Simulation summary

| crystal | space group | method | remark | net magnetic moment [μB/atom] |
|---|---|---|---|---|
| Rb3CoF6 | Fm-3m | r2SCAN+rVV10 | - | 0.00 |
| CaSn3S4 | Cm | r2SCAN+rVV10 | - | 0.00 |
| cubic LiPt7 | Fm-3m | DFT (r2SCAN) | - | 0.00 |
| tetragonal Co4Pd5 | I4/mmm | DFT (r2SCAN) | - | 1.06 |
| orthorhombic GdLu3O6 | Ibca | DFT (r2SCAN) | the magnetic order is undecided | 0.70 |
| orthorhombic Nd2InTe | Cmcm | DFT (r2SCAN) | 4f moments left out | 0.00 |
| tetragonal CdZnTe2 | I-42d | r2SCAN+rVV10 | - | 0.00 |
| rhombohedral Zn8Ti7TaF48 | R-3 | r2SCAN0 | the magnetic order is undecided | 0.02 |
| hexagonal Zr3Ti2Ge3 | P6_3/mcm | DFT (r2SCAN) | - | 0.00 |
| orthorhombic HfMoO4 | Cmmm | r2SCAN+rVV10 | the magnetic order is undecided | 0.33 |
| NbWS4 | Pm | rev-vdW-DF2 | - | 0.00 |
| tetragonal NbRh | P4/mmm | DFT (r2SCAN) | - | 0.00 |
| orthorhombic Mg3Bi2O | Cmcm | r2SCAN+rVV10 | - | 0.00 |
| cubic GeTe | Fm-3m | rev-vdW-DF2 | - | 0.00 |
| orthorhombic EuCu | Pnma | DFT (r2SCAN) | - | 3.68 |
| Ba24Cr7O44(SeO4) | Cm | DFT (r2SCAN) | - | 0.00 |
| BaSrInSbO6 | F-43m | r2SCAN+rVV10 | - | 0.00 |
| cubic Laves phase PuNi2 | - | DFT (r2SCAN) | - | 0.00 |
| TaNb4Ni4P4 | I4/m | DFT (r2SCAN) | - | 0.00 |
| Fe48CuSn15 | Fmm2 | DFT (r2SCAN) | - | 1.99 |
| PrBi2O4Br | P4/mmm | DFT (r2SCAN) | 4f moments left out | 0.00 |
| Sr2BN2I | P21/m | DFT (r2SCAN) | - | 0.00 |
| triclinic Ba8Ni7SnF32 | P1 | r2SCAN+U | the magnetic order is undecided | 0.04 |
| triclinic Ag16Cd7MnSi8O32 | P1 | DFT (r2SCAN) | the magnetic order is undecided | 0.08 |
| tetragonal ThMo2Ge2C | P4/mbm | r2SCAN+rVV10 | - | 0.00 |
| monoclinic LuYO2(O2) | Cm | r2SCAN+rVV10 | - | 0.00 |
| rhombohedral BaTiO3 | R3m | r2SCAN+rVV10 | - | 0.00 |
| tetragonal YBiOSe2 | P4/nmm | r2SCAN+D4 | - | 0.00 |
| monoclinic SrMo(PO4)2 | C2/m | r2SCAN+U | - | 0.00 |
| trigonal Ba24Pt3HfTi20O72 | P3m1 | DFT (r2SCAN) | - | 0.00 |
| La4O4S3 | Amm2 | r2SCAN+rVV10 | - | 0.00 |
| tetragonal FeCo5 | P4/mmm | DFT (r2SCAN) | - | 2.06 |